Calculated properties

SCAN gives Hg2Sr2CTe [P-6] (at 1.5 GPa) an average DOS within approximately ±0.4 eV of the Fermi level of 0.244 states/eV per atom.
PBE predicts that NiMg2H4 [Cmmm] has an average DOS within approximately ±0.4 eV of the Fermi level of 0.151 states/eV per atom.
TPSS gives Al6CuPt2Ti3 [Imm2] (biaxially strained by +3% in the (010) plane) an average DOS within approximately ±0.4 eV of the Fermi level of 0.551 states/eV per atom, an E_strain of 16.66 meV/atom and an average in-plane stress (tensile positive) of 5.899 GPa.
PBEsol gives Ru3TiO8 [P2/m] an average DOS within approximately ±0.4 eV of the Fermi level of 0.600 states/eV per atom.
PBE predicts that MnCdSe2 [R-3m] (+0.75% [0001] uniaxial strain) has an average DOS within approximately ±0.4 eV of the Fermi level of 0.152 states/eV per atom, a largest atomic spin magnetic moment of 4.254 Bohr magnetons, an E_strain of 0.318 meV/atom and a σ_uniaxial (tensile > 0) of 0.559 GPa.
r2SCAN gives Sn7Ge3Si6 [Pm] (+1.5% biaxial strain in the (010) plane) an average DOS within approximately ±0.4 eV of the Fermi level of 0.143 states/eV per atom, an E_strain of 4.555 meV/atom and an average in-plane stress (tensile positive) of 1.854 GPa.
revTPSS predicts that VMoNb2Se8 [Pm] (remark: doubtful) has an average DOS within approximately ±0.4 eV of the Fermi level of 0.697 states/eV per atom.
LDA predicts that Ga7Cs [R-3m] (+2% [0001] uniaxial strain) has an average DOS within approximately ±0.4 eV of the Fermi level of 0.207 states/eV per atom, an E_strain of 2.353 meV/atom and a σ_uniaxial (tensile > 0) of 1.659 GPa.
r2SCAN+D3(BJ) gives ordered WSe0.25Te1.75 [Pm] (biaxially strained by +3% in the (001) plane) an average DOS within approximately ±0.4 eV of the Fermi level of 0.282 states/eV per atom, an E_strain of 23.06 meV/atom and an average in-plane stress (tensile positive) of 4.622 GPa.
LDA predicts that Si3CGe2 [Cm] has an average DOS within approximately ±0.4 eV of the Fermi level of 0.150 states/eV per atom.
PBEsol gives SnCu2S3 [Cm] (Cm-type ordering) an average DOS within approximately ±0.4 eV of the Fermi level of 0.352 states/eV per atom and a relative energy vs. Cc ordering of 58.55 meV/atom.
SCAN predicts that Pb3CGe2 [Cm] has an average DOS within approximately ±0.4 eV of the Fermi level of 0.256 states/eV per atom.
optB88-vdW gives TiW2MoS8 [P3m1] (-3% uniaxial strain along [11-20]) (remark: doubtful: the average over energy may be far from the value at the Fermi level itself, and can even change the other way) an average DOS within approximately ±0.4 eV of the Fermi level of 0.137 states/eV per atom.
r2SCAN predicts that HfTiCN [Cm] (+1.5% [010] uniaxial strain) has an average DOS within approximately ±0.4 eV of the Fermi level of 0.274 states/eV per atom.
PBE predicts that V2Al5 [P4/mbm] (+1% biaxial strain in the (001) plane) has an average DOS within approximately ±0.4 eV of the Fermi level of 0.613 states/eV per atom.
PBE predicts that FeCoB2 [Pmc21] has an average DOS within approximately ±0.4 eV of the Fermi level of 0.656 states/eV per atom, a spin polarisation in the vicinity of the Fermi level of -45.37 %, a largest atomic spin magnetic moment of 1.086 Bohr magnetons and a relative energy vs. P21/m ordering of -4.990 meV/atom.